Task: estimate the r2SCAN with spin-orbit coupling result for GaCo2Nb2Sb [R3m, #160].
Answer: overall weight of one spin axis in the CB-edge spin texture with the r2SCAN meta-GGA 34 % and valence-band-edge valley splitting calculated with r²SCAN 0.000 meV